First-principles data

Formula; Space group; Method; Calculated least direct gap [eV]; Calculated band gap with spin-orbit coupling [eV]
Bi3ScO6; Ia-3; hybrid DFT (HSE06); 3.28; 2.95